| formula | space group | case | functional | remark | formation energy from the elements [eV per atom] | experimental value |
|---|---|---|---|---|---|---|
| trigonal B2Al4Sb3As3 | P3m1 | - | DFT (r2SCAN) | - | -0.12 | - |
| Ti3SiC | Pm-3m | - | rSCAN | doubtful: it includes the strain energy of another functional's geometry | -0.67 | - |
| rhombohedral CdHg4S3Se2 | R3m | - | PET-MAD-S 1.6 (machine-learned potential) | - | -0.21 | - |
| orthorhombic InAgTe2 | Amm2 | - | WC | doubtful: it includes the strain energy of another functional's geometry | -0.07 | InAgTe2 (I-42d): formation enthalpy = -123 kJ/mol |
| tetragonal ordered InAs0.5Sb0.5 | P4/nmm | initially P4/nmm | DFT (PBEsol) | - | 0.00 | - |
| orthorhombic CuEr2BaO5 | Immm | - | DFT (r2SCAN) | - | -2.90 | - |
| cubic GaTi3C | Pm-3m | - | r2SCAN+SOC | - | -0.74 | - |
| NbWAl10 | P312 | - | DFT (PBEsol) | - | -0.19 | - |
| monoclinic CoZr2Sb | P2_1/m | - | DFT (PBEsol) | - | -0.60 | - |
| rhombohedral Co9MoTa2 | R3m | - | DFT-LDA | doubtful: it includes the strain energy of another functional's geometry | -0.24 | - |
| orthorhombic AlNiCeSi3 | Cmcm | - | DFT (r2SCAN) | - | -0.46 | - |
| rhombohedral MoMn2N | R3m | - | hybrid DFT (HSE06) | doubtful: it includes the strain energy of another functional's geometry | 0.52 | - |
| CrPt2Ga | P4/mmm | - | DFT (PBEsol) | - | -0.38 | - |
| Ba2SiSe2S2 | P21/m | - | DFT (r2SCAN) | - | -1.79 | - |
| Hf4Zr2FeAs2 | Amm2 | - | hybrid DFT (HSE06) | doubtful: it includes the strain energy of another functional's geometry | -0.54 | - |
| trigonal TePCl | P3m1 | - | MACE-MPA-0+D3(BJ) (machine-learned potential) | - | -0.16 | - |
| Ra2SrAl2As4 | C2/m | - | DFT (PBEsol) | - | -0.89 | - |
| BeHg4S5 | R3m | - | DFT (PBEsol) | - | -0.26 | - |
| CrPb2 | P6222 | - | PET-OMat-S (machine-learned potential) | - | 0.52 | - |
| tetragonal CuNpAsO | P4/nmm | - | DFT (r2SCAN) | doubtful: it includes the strain energy of another functional's geometry | -1.79 | - |
| InSe | I4/mmm | - | DFT-LDA | - | -0.47 | InSe (rhombohedral, R3m): formation enthalpy = -118 kJ/mol, or -0.6115 eV/atom (298 K) |
| monoclinic Ag2MgSiSSe3 | Cm | - | rSCAN | doubtful: it includes the strain energy of another functional's geometry | -0.64 | - |
| Mn7Fe | I4/mmm | - | DFT (r2SCAN) | doubtful: it includes the strain energy of another functional's geometry | 0.24 | - |
| cubic PtIrBa2S6 | Fm-3m | - | hybrid DFT (HSE06) | doubtful: it includes the strain energy of another functional's geometry | -0.68 | - |